| Compound | Symmetry | Case | Method | d(Cu–Cu) (most elongated Cu–Cu bond, tensile strain ε = 0%) [angstrom] | d(Cu–Cu) (most elongated Cu–Cu bond, tensile strain ε = 1%) [angstrom] | d(Cu–Cu) (most elongated Cu–Cu bond, tensile strain ε = 2.5%) [angstrom] | d(Cu–Cu) (most elongated Cu–Cu bond, tensile strain ε = 5%) [angstrom] | d(Cu–Cu) (most elongated Cu–Cu bond, tensile strain ε = 7.5%) [angstrom] | d(Cu–Cu) (most elongated Cu–Cu bond, tensile strain ε = 10%) [angstrom] |
|---|---|---|---|---|---|---|---|---|---|
| Cu | Fm-3m | in tension along [111], other stresses relaxed | r²SCAN | 2.527 | 2.541 | 2.564 | 2.603 | 2.643 | 2.683 |